Task: estimate the r2SCAN meta-GGA result for interstitial H in Pd3Bi (Pmma).
Answer: H binding energy (one added atom) -0.16 eV, relaxation volume Ω_rel of an interstitial hydrogen atom 4.9 Å3 and net spin moment change of the simulation cell after inserting one hydrogen atom 0.00 μB

Q: What does HSE06 hybrid DFT give for O6Sr2TeZn (C2/m, No. 12)?
A: The average volume per atom is 12.6 Å^3/atom.

Task: estimate the r2SCAN meta-GGA result for SrNi3 (R-3m).
Answer: shear modulus 39 GPa and Young's modulus 103 GPa

Task: estimate the r2SCAN meta-GGA result for Al4Fe3Mn(104) (P4/mmm, No. 123).
Answer: adsorption energy of intact H2O (r²SCAN) -0.37 eV